First-principles data

r2SCAN run on Th₄N₄ClF₃ (Cm) (remark: doubtful: the cell and its end members may not have kept one structure) finished: mixing enthalpy with respect to R-3m ThNF and R-3m ThNCl = 56.21 meV/atom
HSE06 run on rutile vanadium dioxide, biaxially strained by +1.5% in the (110) plane finished: net magnetization = 0.3 μ_B/atom
r2SCAN run on Mg2HgZnTe4 (Pmm2), on the lattice of Cd2HgZnTe4 finished: minimum optical phonon frequency ω_min at the Γ point (imaginary modes negative) = 27.23 cm^-1
LDA run on AgAlS₂ (silver aluminum sulfide) (P3m1), +1.5% (11-20) biaxial strain, out-of-plane dimension fixed finished: strain energy Es = 5.845 meV/atom, mean in-plane stress σ∥ (positive = tensile) = 3.430 GPa